Calculated properties

LiBaP (P6_3/mmc), carriers: electrons
functional: a thermal average over PBEsol's bands (fitted to HSE06's)
n-type conductivity effective mass from HSE06 bands: 0.445 m0

Ca4CdO5 (I4/m), carriers: electrons
functional: a thermal average over PBEsol's bands (fitted to HSE06's)
n-type conductivity effective mass from HSE06 bands: 0.425 m0

wurtzite ZnO (P63mc), carriers: electrons
functional: a thermal average over PBEsol's bands (fitted to HSE06's)
n-type conductivity effective mass from HSE06 bands: 0.260 m0

rutile GeO2, carriers: electrons
functional: a thermal average over PBEsol's bands (fitted to HSE06's)
n-type conductivity effective mass from HSE06 bands: 0.280 m0

RbInTe2 (I4/mcm), carriers: electrons
functional: a thermal average over PBEsol's bands (fitted to HSE06's)
n-type conductivity effective mass from HSE06 bands: 0.318 m0

NaNbSe2 (P6_3/mmc), carriers: electrons
functional: a thermal average over PBEsol's bands (fitted to HSE06's)
n-type conductivity effective mass from HSE06 bands: 0.577 m0

Pb3TeI3Cl (P-3m1), carriers: electrons
functional: a thermal average over PBEsol's bands (fitted to HSE06's, with spin-orbit coupling)
n-type conductivity effective mass from HSE06 bands: 0.184 m0

tetragonal BaCN2, carriers: electrons
functional: a thermal average over PBEsol's bands (fitted to HSE06's)
n-type conductivity effective mass from HSE06 bands: 0.678 m0

Rb2ScInO4 (P-3m1), carriers: electrons
functional: a thermal average over PBEsol's bands (fitted to HSE06's)
n-type conductivity effective mass from HSE06 bands: 0.485 m0